{"formula": "dehydrated amorphous SiO2 with strained, exposed Si sites and 1.4 free OH/nm²", "case": "C atom (bonded to 3 H and Si; C-Si 1.84 Å) of intact adsorbed SiMe2(NMe2)2, 0.69 nm⁻² coverage", "xc": "r2SCAN ΔSCF on r2SCAN+rVV10 geometries", "remark": "its lab check passed, but had no case like this; one small patch, and a learned potential made the glass; the surface is metastable, as it has a lower form", "binding energy E_b of the carbon 1s level with respect to the vacuum level of the surface without adsorbates (calibrated to one measured line) [eV]": 290.25}
{"formula": "pristine (-111) facet of m-HfO2", "case": "C atom (in C4H12NSi; bonded to 3 H and Si; one of 2 alike) of reacted SiMe2(NMe2)2 (split into C4H12NSi (on Hf and O) and C2H6N (on Hf)), 0.76 nm⁻² coverage", "xc": "PBEsol ΔSCF on r2SCAN+rVV10 geometries", "remark": "its lab check passed, but had no case like this; other products may be lower", "binding energy E_b of the carbon 1s level with respect to the vacuum level of the surface without adsorbates (calibrated to one measured line) [eV]": 289.93}
{"formula": "bare Ru(0001) slab", "case": "C atom (in C9H15Pt; bonded to 3 H and Pt; one of 3 alike) of the adsorbed product of the step Pt(MeCp)Me3 → C9H15Pt* + H* (Pt(MeCp)Me3 dissociates at a C-H bond of the ring's methyl), 0.99 nm⁻² coverage", "xc": "RPBE ΔSCF on r2SCAN+rVV10 geometries", "remark": "its lab check passed, but had no case like this; the product may have lower forms; a charge-transfer final state, so the main line may lie higher", "C 1s core-level binding energy (CLBE, Fermi-level reference, aligned to one measured peak) [eV]": 284.45}